According to r2SCAN, Ca6Si2Sb [Immm] has a reflectance (450 nm) of 48 %, a reflectance (550 nm) of 37 %, a reflectance (633 nm) of 38 % and a reflectance (650 nm) of 39 %.

At the r2SCAN level, monoclinic Rb$_4$RuO$_5$ [C2] shows a largest spin moment within a sphere of 0.87 μB.

According to r2SCAN, orthorhombic LiNb$_3$Cl$_8$ [Cmce] has an energy above hull of 0.0 meV/atom, a cohesive energy of 4.24 eV/atom and a density of 3.27 g/cm³.

At the r²SCAN shifted to the HSE06 gap level, TlSbO4 [Cmmm] shows a refractive index at 589 nm (along a) of 2.32, a refractive index at 589 nm (along b) of 2.44 and a refractive index at 589 nm (along c) of 2.35.

At the r2SCAN level, La2Ni15Rh2 [R-3m] shows a nearest neighbours (Ni–Ni) of 2.39 Å, a nearest neighbours (Rh–Rh) of 2.52 Å and a nearest neighbours (La–Rh) of 2.92 Å.

According to r2SCAN, tetragonal LaY$_2$SnN [P4/mmm] has a mean interband ε2 from 800 to 2500 nm of 18.

According to r²SCAN+rVV10, rhombohedral Ag$_3$Sc$_3$ZrTe$_8$ [R-3m] has an energy above hull of 64 meV/atom, a cohesive energy of 4.10 eV/atom, a density of 6.24 g/cm³ and a formation energy with spin-orbit coupling of -0.884 eV/atom.

At the r2SCAN level, LaMg2Ag [Cmcm] shows a width of hyperbolic range of 0.00 eV and a mean interband ε2 from 800 to 2500 nm of 39.